DFT results

| Compound | Space group | Method | Calculated largest energy gap near the Fermi level [eV] | Calculated energy gap between occupied and unoccupied states [eV] |
|---|---|---|---|---|
| NaMg2AlS4 | I-42m | DFT-HSE06 | 4.493 | 4.493 |